Simulation summary

(303̄4) twin plane in WC-type WC
functional: DFT-r2SCAN
remark: not checked against measurements; a lower structure may exist
work of separation per unit area: 5.29 J/m^2

W grain boundary (bcc, Σ17, symmetric tilt, plane (530), axis [001])
functional: DFT-r2SCAN
remark: not checked against measurements
work of separation per unit area: 5.08 J/m^2

the Σ83 (735)[11-2] symmetric tilt grain boundary in diamond-cubic Ge
functional: DFT-r2SCAN
remark: not checked against measurements; may depend on the cell's size
work of separation per unit area: 1.63 J/m^2

Σ9 (221)[1-10] symmetric tilt grain boundary in CsCl-type RhAl
functional: DFT-r2SCAN
remark: not checked against measurements
work of separation per unit area: 3.14 J/m^2

(100) twin interface in beta-Ga₂O₃
functional: DFT-PBEsol
remark: not checked against measurements
work of separation per unit area: 1.19 J/m^2

Σ5 (11 7 0)/(13 1 0)[001] asymmetric tilt grain boundary in bcc Mo
functional: RPBE
remark: not checked against measurements
work of separation per unit area: 4.05 J/m^2

(133) twin boundary of C54-type TiSi₂, with a the shortest axis and c the longest
functional: RPBE
remark: not checked against measurements
work of separation per unit area: 3.04 J/m^2

(112̄0) twin boundary of MoP in its WC-type structure
functional: DFT-PBEsol
remark: not checked against measurements
work of separation per unit area: 4.50 J/m^2

the Σ19 (116)[1-10] symmetric tilt grain boundary in bcc Ta
functional: DFT-r2SCAN
remark: not checked against measurements
work of separation per unit area: 4.33 J/m^2

(213̄3) twin boundary of TaN in its WC-type structure
functional: RPBE
remark: not checked against measurements; a lower structure may exist; the cut leaves faces that lie above the crystal's plain ones
work of separation per unit area: 3.20 J/m^2

the Σ19 (532)[-111] symmetric tilt grain boundary in fcc Al
functional: RPBE
remark: not checked against measurements
work of separation per unit area: 1.28 J/m^2

the Σ59 (7-13)[11-2] symmetric tilt grain boundary in rock-salt HfN
functional: DFT-PBEsol
remark: not checked against measurements
work of separation per unit area: 2.56 J/m^2

the (116)[1-10] symmetric tilt grain boundary in C11b WSi2
functional: DFT-PBEsol
remark: not checked against measurements
work of separation per unit area: 4.66 J/m^2

FeB-type TiSi(010) / 7.7 O atoms nm⁻² / FeB-type TiSi(010), listed from the bottom up, close-packed rows parallel
functional: DFT-r2SCAN
remark: this method missed its lab check; an idealized interface; the parted faces rebuild; it has moments that may be an artifact
W_sep,min: 2.07 J/m^2

(314̄1) twin boundary in hcp Re
functional: DFT-PBEsol
remark: not checked against measurements
work of separation per unit area: 5.56 J/m^2

Σ17(223)[11̄0] STGB in diamond-cubic C
functional: DFT-HSE06
remark: not checked against measurements; a lower structure may exist; may not be converged
work of separation per unit area: 7.92 J/m^2